Simulation summary

At the r²SCAN level, HfPdGa2 (Cmcm) shows an electrons per atom (filled shells, Hf 5d) of 3.0, a band centre from the Fermi level (filled shells, Hf 5d) of -2.73 eV, an electrons per atom (filled shells, Pd 4d) of 9.2, a band centre from the Fermi level (filled shells, Pd 4d) of -4.32 eV, an electrons per atom (filled shells, Ga 4s) of 1.0 and a band centre from the Fermi level (filled shells, Ga 4s) of -7.65 eV. At the r²SCAN level, Mg2ZrPd9 (P4/mmm) shows an electrons per atom (filled shells, Zr 4d) of 2.8, a band centre from the Fermi level (filled shells, Zr 4d) of -3.05 eV, an electrons per atom (filled shells, Pd 4d) of 9.4 and a band centre from the Fermi level (filled shells, Pd 4d) of -2.65 eV. At the r2SCAN+rVV10 level, Ba3AsI2 (C2/m) shows an electrons per atom (filled shells, I 5p) of 5.7 and a band centre from the Fermi level (filled shells, I 5p) of -5.54 eV. According to r2SCAN+rVV10, KAgAmTe3 (Cmcm) has an electrons per atom (filled shells, K 3p) of 6.0, a band centre from the Fermi level (filled shells, K 3p) of -13.83 eV, an electrons per atom (filled shells, Ag 4d) of 9.8, a band centre from the Fermi level (filled shells, Ag 4d) of -4.18 eV, an electrons per atom (filled shells, Am 6d) of 2.3 and an electrons per atom (filled shells, Am 5f) of 6.5. At the r²SCAN level, Cr6C3N (C2/m) shows an electrons per atom (filled shells, Cr 3d) of 4.8, a band centre from the Fermi level (filled shells, Cr 3d) of -2.85 eV, an electrons per atom (filled shells, C 2p) of 3.3, a band centre from the Fermi level (filled shells, C 2p) of -4.68 eV, an electrons per atom (filled shells, N 2p) of 4.1 and a band centre from the Fermi level (filled shells, N 2p) of -6.11 eV. According to r2SCAN+rVV10, CsAg2ClF2 (P21/m) has an electrons per atom (filled shells, F 2p) of 5.8 and a band centre from the valence band top (filled shells, F 2p) of -2.11 eV. At the r²SCAN level, IrCuZn (C2/m) shows an electrons per atom (filled shells, Ir 5d) of 8.3, a band centre from the Fermi level (filled shells, Ir 5d) of -3.07 eV, an electrons per atom (filled shells, Cu 3d) of 9.7, a band centre from the Fermi level (filled shells, Cu 3d) of -3.17 eV, an electrons per atom (filled shells, Zn 3d) of 10 and a band centre from the Fermi level (filled shells, Zn 3d) of -7.58 eV. At the r2SCAN+rVV10 level, Rb2CdCl3F (Immm) shows an electrons per atom (filled shells, Rb 4p) of 6.0, a band centre from the valence band top (filled shells, Rb 4p) of -8.46 eV, an electrons per atom (filled shells, Cd 4d) of 10, a band centre from the valence band top (filled shells, Cd 4d) of -6.02 eV, an electrons per atom (filled shells, Cl 3p) of 5.7 and a band centre from the valence band top (filled shells, Cl 3p) of -0.99 eV. According to r2SCAN+U, CrSbO4 (P21/c) has an electrons per atom (filled shells, Cr 3d) of 4.0, a band centre from the valence band top (filled shells, Cr 3d) of -2.19 eV, an electrons per atom (filled shells, Sb 5s) of 0.7, a band centre from the valence band top (filled shells, Sb 5s) of -9.05 eV, an electrons per atom (filled shells, Sb 5p) of 1.0 and a band centre from the valence band top (filled shells, Sb 5p) of -5.87 eV. According to r²SCAN, SrIrPdGe2 (P4/nmm) has an electrons per atom (filled shells, Ge 4p) of 2.9 and a band centre from the Fermi level (filled shells, Ge 4p) of -3.41 eV. According to r2SCAN+rVV10, Mn2RuTe6 (P-31m) has an electrons per atom (filled shells, Mn 3d) of 5.5, a band centre from the Fermi level (filled shells, Mn 3d) of -3.39 eV, an electrons per atom (filled shells, Ru 4d) of 7.5, a band centre from the Fermi level (filled shells, Ru 4d) of -2.09 eV, an electrons per atom (filled shells, Te 5s) of 1.9 and a band centre from the Fermi level (filled shells, Te 5s) of -11.38 eV. At the r2SCAN+rVV10 level, C12H13N5O2S (P-1) shows an electrons per atom (filled shells, N 2p) of 3.5, a band centre from the valence band top (filled shells, N 2p) of -5.20 eV, an electrons per atom (filled shells, S 3p) of 4.3 and a band centre from the valence band top (filled shells, S 3p) of -1.39 eV. At the r²SCAN level, Y3Mg2Sb3O14 (R-3m) shows an electrons per atom (filled shells, Y 4d) of 1.1, a band centre from the valence band top (filled shells, Y 4d) of -2.11 eV, an electrons per atom (filled shells, Sb 5s) of 0.7, a band centre from the valence band top (filled shells, Sb 5s) of -7.76 eV, an electrons per atom (filled shells, Sb 5p) of 1.1 and a band centre from the valence band top (filled shells, Sb 5p) of -4.48 eV. According to r2SCAN+rVV10, C5H3AgBrNO3S (C2/c) has an electrons per atom (filled shells, N 2p) of 3.3, a band centre from the valence band top (filled shells, N 2p) of -4.82 eV, an electrons per atom (filled shells, H 1s) of 0.7, a band centre from the valence band top (filled shells, H 1s) of -6.67 eV, an electrons per atom (filled shells, S 3p) of 1.3 and a band centre from the valence band top (filled shells, S 3p) of -7.12 eV. According to r2SCAN+rVV10, FrYCdS3 (Cmcm) has an electrons per atom (filled shells, Y 4d) of 1.8, an electrons per atom (filled shells, Cd 4d) of 10, a band centre from the valence band top (filled shells, Cd 4d) of -7.70 eV, an electrons per atom (filled shells, S 3p) of 5.0 and a band centre from the valence band top (filled shells, S 3p) of -1.51 eV. According to r2SCAN+rVV10, Yb(NO3)3 (P21/c) has an electrons per atom (filled shells, O 2p) of 4.4 and a band centre from the valence band top (filled shells, O 2p) of -3.23 eV. At the r2SCAN+U level, Ba2MgV2Si4O14 (P1) shows an electrons per atom (filled shells, O 2p) of 5.1 and a band centre from the valence band top (filled shells, O 2p) of -5.25 eV. At the r²SCAN level, La2ScPd4Ga3 (P-4m2) shows an electrons per atom (filled shells, La 5d) of 2.0, a band centre from the Fermi level (filled shells, La 5d) of -2.25 eV, an electrons per atom (filled shells, La 4f) of 0.2, a band centre from the Fermi level (filled shells, La 4f) of -1.89 eV, an electrons per atom (filled shells, Sc 3d) of 1.7 and a band centre from the Fermi level (filled shells, Sc 3d) of -2.03 eV. According to r²SCAN, Ca122 (I4/mmm) has an electrons per atom (filled shells, Fe 3d) of 6.7, a band centre from the Fermi level (filled shells, Fe 3d) of -3.00 eV, an electrons per atom (filled shells, As 4s) of 1.7, a band centre from the Fermi level (filled shells, As 4s) of -11.71 eV, an electrons per atom (filled shells, As 4p) of 4.3 and a band centre from the Fermi level (filled shells, As 4p) of -3.74 eV. At the r2SCAN+rVV10 level, C5H9N5S (P21/c) shows an electrons per atom (filled shells, C 2p) of 2.4, a band centre from the valence band top (filled shells, C 2p) of -5.81 eV, an electrons per atom (filled shells, H 1s) of 0.5, a band centre from the valence band top (filled shells, H 1s) of -6.74 eV, an electrons per atom (filled shells, N 2p) of 3.9 and a band centre from the valence band top (filled shells, N 2p) of -4.77 eV. At the r2SCAN+rVV10 level, C11H13NO2 (C2) shows an electrons per atom (filled shells, C 2p) of 2.8, a band centre from the valence band top (filled shells, C 2p) of -4.84 eV, an electrons per atom (filled shells, H 1s) of 0.7, a band centre from the valence band top (filled shells, H 1s) of -5.45 eV, an electrons per atom (filled shells, O 2p) of 4.8 and a band centre from the valence band top (filled shells, O 2p) of -3.33 eV. At the r²SCAN level, La2Cu3Si3 (Amm2) shows an electrons per atom (filled shells, Si 3p) of 3.2 and a band centre from the Fermi level (filled shells, Si 3p) of -2.82 eV. At the r2SCAN+rVV10 level, Cs2Li12Te7 (P-3) shows an electrons per atom (filled shells, Cs 5p) of 6.0, a band centre from the valence band top (filled shells, Cs 5p) of -8.64 eV, an electrons per atom (filled shells, Te 5s) of 1.8, a band centre from the valence band top (filled shells, Te 5s) of -10.27 eV, an electrons per atom (filled shells, Te 5p) of 5.3 and a band centre from the valence band top (filled shells, Te 5p) of -1.75 eV. According to r²SCAN, HfCoRhZn (F-43m) has an electrons per atom (filled shells, Zn 3d) of 9.9 and a band centre from the Fermi level (filled shells, Zn 3d) of -7.04 eV. According to r²SCAN, Hf2AuGa2 (P4/mbm) has an electrons per atom (filled shells, Ga 4p) of 2.5 and a band centre from the Fermi level (filled shells, Ga 4p) of -3.70 eV. According to r²SCAN, Sr2Ag4ZnSn3 (P-4m2) has an electrons per atom (filled shells, Ag 4d) of 9.8, a band centre from the Fermi level (filled shells, Ag 4d) of -5.14 eV, an electrons per atom (filled shells, Zn 3d) of 10, a band centre from the Fermi level (filled shells, Zn 3d) of -7.46 eV, an electrons per atom (filled shells, Sn 5s) of 1.7 and a band centre from the Fermi level (filled shells, Sn 5s) of -7.43 eV. According to r2SCAN+rVV10, AsSe2 (C2) has an electrons per atom (filled shells, As 4s) of 1.8, a band centre from the valence band top (filled shells, As 4s) of -10.39 eV, an electrons per atom (filled shells, As 4p) of 2.8, an electrons per atom (filled shells, Se 4p) of 4.2 and a band centre from the valence band top (filled shells, Se 4p) of -2.89 eV. At the r²SCAN level, Ba2Pt4ZnSn3 (P-4m2) shows an electrons per atom (filled shells, Sn 5s) of 1.6, a band centre from the Fermi level (filled shells, Sn 5s) of -7.61 eV, an electrons per atom (filled shells, Sn 5p) of 3.0 and a band centre from the Fermi level (filled shells, Sn 5p) of -3.15 eV. According to r²SCAN, YMg2Pt (Cmcm) has an electrons per atom (filled shells, Y 4d) of 2.4, a band centre from the Fermi level (filled shells, Y 4d) of -2.09 eV, an electrons per atom (filled shells, Pt 5d) of 9.3 and a band centre from the Fermi level (filled shells, Pt 5d) of -3.57 eV. According to r²SCAN, La5Cu4As4O4Cl2 (I4/mmm) has an electrons per atom (filled shells, Cl 3p) of 5.4 and a band centre from the Fermi level (filled shells, Cl 3p) of -4.24 eV. According to r²SCAN, Ti3VRh12 (P4/mmm) has an electrons per atom (filled shells, Ti 3d) of 2.7, a band centre from the Fermi level (filled shells, Ti 3d) of -2.39 eV, an electrons per atom (filled shells, V 3d) of 3.7, a band centre from the Fermi level (filled shells, V 3d) of -2.28 eV, an electrons per atom (filled shells, Rh 4d) of 8.2 and a band centre from the Fermi level (filled shells, Rh 4d) of -2.92 eV. At the r2SCAN+rVV10 level, Cs3TlCe2S6 (C2/m) shows an electrons per atom (filled shells, Ce 4f) of 1.0, a band centre from the valence band top (filled shells, Ce 4f) of -1.27 eV, an electrons per atom (filled shells, S 3p) of 4.7 and a band centre from the valence band top (filled shells, S 3p) of -1.85 eV.